tetragonal AgZnPO4 [I-4, #82] (-0.8% biaxial strain in the (001) plane) was studied in MS0, where its energy relative to the unstrained cell equals 0.473 meV/atom and its mean in-plane stress, positive in tension equals -0.500 GPa.
BaYCuS3 [Cmcm] (+2.25% shear strain between [001] and [010]) was studied in MACE-MPA-0 (machine-learned potential), where its energy relative to the unstrained cell equals 0.124 meV/atom and its shear stress equals 0.080 GPa.
Within r2SCAN, AlN [Fm-3m] (+0.8% uniaxial strain along [111]) is found to have an energy relative to the unstrained cell of 1.123 meV/atom and a uniaxial stress, positive in tension of 5.723 GPa.
Within LDA, rhombohedral graphite (C) (+2% uniaxial strain along [11-20]) is found to have an energy relative to the unstrained cell of 10.56 meV/atom and a uniaxial stress, positive in tension of 20.25 GPa.
orthorhombic ZrSi2C3 [Imm2, #44] (-3.6% biaxial strain in the (100) plane) was studied in r²SCAN-L, where its energy relative to the unstrained cell equals 47.68 meV/atom and its mean in-plane stress, positive in tension equals -17.86 GPa.
orthorhombic ordered MgSn0.5Ge0.5N2 [Pmn2_1, #31] (-1.5% uniaxial strain along [100], other dimensions held) was studied in r2SCAN, where its energy relative to the unstrained cell equals 2.676 meV/atom and its uniaxial stress, positive in tension equals -4.542 GPa.
Within PBEsol, tetragonal Cs2GeCl5I [I4mm, #107] (+1.5% biaxial strain in the (110) plane, other dimensions held) is found to have an energy relative to the unstrained cell of 1.005 meV/atom and a mean in-plane stress, positive in tension of 0.320 GPa.
cubic MnCo [Pm-3m, #221] (+3.6% biaxial strain in the (110) plane) was studied in HSE06 (remark: doubtful), where its energy relative to the unstrained cell equals -3.718 meV/atom and its mean in-plane stress, positive in tension equals 3.450 GPa.